DFT results

When rock-salt neptunium monotelluride is calculated with DFT-r2SCAN, the average volume per atom is 31 Å³ per atom.
We ran DFT-r2SCAN on Pb3CdSe4 [P4/mmm] and found that its average volume per atom is 28 Å³ per atom.
We ran DFT-PBEsol on Sn4Zn2S3Se3 [C2/m] (under an applied pressure of 6 GPa) and found that its average volume per atom is 21 Å³ per atom.
We ran DFT-r2SCAN on CrZn3 [I4/mmm] (spins alternating (100) planes) and found that its average volume per atom is 14 Å³ per atom.